- isolated neutral O–Ti atom pair, b = 0 trajectory on the lowest electronic state found, as a function of relative translational energy: scalar-relativistic ωB97M-V (remark: not checked against measurements) internuclear separation at closest approach for E = 1000 eV 0.3622 Å, internuclear separation at closest approach for E = 3000 eV 0.2232 Å
- gaseous TiS, name: titanium monosulfide: ωB97M-V//ωB97X-D3(BJ) weight of Ti-centered 4s orbitals in the vertical-ionization hole orbital 62 %, weight of Ti-centered 3d orbitals in the vertical-ionization hole orbital 32 %, r_rms of the orbital vacated on vertical ionisation 1.7 Å